PdAuCuSn4 (P2/m) by r2SCAN → D(E) averaged from about 0.4 eV below to about 0.4 eV above EF 0.362 states/eV per atom, ΔE_mix vs. R3̄m Pd₂CuSn₄ and R3̄m Au₂CuSn₄ -2.433 meV atom⁻¹
Fe2Co3Pt5 (P4/mmm), Ir substituting for Pt (site 1 of 3), 20% Ir by WC → D(E) averaged from about 0.4 eV below to about 0.4 eV above EF 1.175 states/eV per atom, electron spin polarization in an energy window around EF -24.38 %, net spin magnetization integrated over the cell 10.5 μ_B, max. atomic spin moment ms 2.782 μ_B
La₂Cu₂Ga (P4/mbm) by HSE12 → D(E) averaged from about 0.4 eV below to about 0.4 eV above EF 0.535 states/eV per atom
Mg₃Y₃PtCuAl (P3), neutral Al_Mg center, 27-atom cell by HSE06 → D(E) averaged from about 0.4 eV below to about 0.4 eV above EF 0.523 states/eV per atom